First-principles data

With r²SCAN, we obtain for BaSrTi2O6 (No. 123) (-0.5% biaxial strain in the (110) plane) an a-axis length of 3.952 Å, a c-axis length of 7.870 Å, a ρ of 5.629 g cm⁻³, a mean NN distance of 2.123 Å, a shortest center-to-vertex distance in the O coordination polyhedron of 1.931 Å and a longest O bond length in the first coordination shell of 2.004 Å.